Calculated properties

| Compound | Symmetry | Method | Result |
|---|---|---|---|
| KPt<sub>3</sub>AlO<sub>8</sub> | Cm | r2SCAN | electron mass (at 5° from c) 2.7 m_e; electron mass (along b) 4.5 m_e; electron mass (at 5° from the normal to the bc plane) 11 m_e |
| Ba<sub>2</sub>FeO<sub>4</sub> | P2<sub>1</sub>/c | r2SCAN+U | electron mass (at 26° from the normal to the bc plane) 9.7 m_e; electron mass (along b) 36 m_e |